DFT results

CsInF4·2H2O [#15]
functional: DFT-r2SCAN
shear modulus of elasticity: 10.7 GPa
E-modulus: 28.1 GPa
Poisson coefficient: 0.32
volumetric mass density: 3.71 g/cm^3
inverse volume compressibility: 23.7 GPa
universal anisotropy index A^U: 0.68

Sr2Cu(OH)6 [#14]
functional: DFT-HSE06
calculated minimum direct energy gap: 4.42 eV

TaPd6Cu3 [#11]
functional: DFT-r2SCAN
⟨q_Bader⟩(Ta): 1.61 e
⟨q_Bader⟩(Pd): -0.38 e
⟨q_Bader⟩(Cu): 0.22 e

MgPdPt [#6]
functional: DFT-r2SCAN
ε′(633 nm): -11
imaginary dielectric function ε2(633 nm): 16

Fe2NiCu [Pmmm]
functional: DFT-r2SCAN
3d orbital population per Fe atom (occupied states): 6.7
occupied Fe 3d band center relative to the Fermi level: -2.93 eV
3d orbital population per Ni atom (occupied states): 8.8
occupied Ni 3d band center relative to the Fermi level: -2.39 eV
3d orbital population per Cu atom (occupied states): 9.7
occupied Cu 3d band center relative to the Fermi level: -3.44 eV

Sr2RuGaN [#123]
functional: DFT-r2SCAN
plasma frequency: 4.46 eV
rms Fermi velocity ⟨v_F²⟩^(1/2): 6.39 ×10⁵ m/s
product of resistivity and mean free path: 16.6 ×10⁻¹⁶ Ω m²
ωp,min: 4.34 eV
maximum Drude plasma frequency: 4.51 eV
figure of merit ρλ along the optimal transport axis: 16.4 ×10⁻¹⁶ Ω m²

CuAuIn [#74]
functional: DFT-r2SCAN
⟨q_Bader⟩(Cu): 0.09 e
⟨q_Bader⟩(Au): -0.66 e
⟨q_Bader⟩(In): 0.57 e

Ca2Bi10O17 [#8]
functional: r2SCAN+rVV10 shifted to the HSE06 gap
refractive index at 6° from [001] at a wavelength of 589 nm: 2.32
n (λ = 589 nm, E nearly ⊥ bc): 2.44
nb(589 nm): 2.46